First-principles data

Task: estimate the HSE06 result for a Ga substitutional on Al complexed with a Mg substitutional on Al (Ga_Al–Mg_Al) in α-aluminium oxide in R3̄c, No. 167 (charge +1, spin 1, about C1 symmetry, nucleus: O with 4 Al at 1.87 to 2.01 Å, 2.5 Å from the atom with the most spin).
Answer: isotropic ¹⁷O hyperfine coupling a -7.76 MHz, axial ¹⁷O hyperfine coupling b (A∥ = a + 2b) -10.6 MHz, quadrupole coupling eQVzz/h of ¹⁷O -1.01 MHz, field-gradient asymmetry η 0.69, net spin on the atom (in its Voronoi cell) 0.120 electrons and net s spin on the atom (in its PAW sphere) 0.003 electrons